DFT results

With r2SCAN meta-GGA, we obtain for the barium rhenium technetium oxide Ba2ReTcO6 (P4/mmm) a calculated energy gap of 0.7 eV. Calculations on CuBe2AlSe4 (I-42m) with HSE06 hybrid DFT yield a magnetization M of 0.0 Bohr magnetons per atom. With rev-vdW-DF2, we obtain for ordered TbOBr0.5Cl0.5 (P4/nmm) a mean atomic volume of 19 Å³ per atom. With r2SCAN meta-GGA, we obtain for K2MgBr4 (I4/mmm) an E_form of -1.9 eV per atom.